Simulation summary

At the HSE level, an interstitial H atom paired with a substitutional Si impurity at the Zr site in monoclinic ZrO₂ (P2₁/c) (remark: shallow levels aren't counted) shows a highest stable charge of 1 e and a lowest stable charge of -1 e. According to HSE, a substitutional Ba impurity at the Hf site paired with a substitutional Ba impurity at the Hf site in monoclinic HfO₂ (remark: a lower state of Ba_Hf–Ba_Hf(+1) may be missing; shallow levels aren't counted) has a highest stable charge of 1 e. According to HSE, a substitutional Y impurity at the Zr site paired with a substitutional P impurity at the Si site in ZrSiO₄ (I4₁/amd) (remark: shallow levels aren't counted) has a highest stable charge of 1 e and a lowest stable charge of -2 e. At the HSE level, a substitutional P impurity at the Si site paired with a substitutional Ga impurity at the Si site in alpha-quartz SiO₂ (remark: shallow levels aren't counted) shows a highest stable charge of 1 e.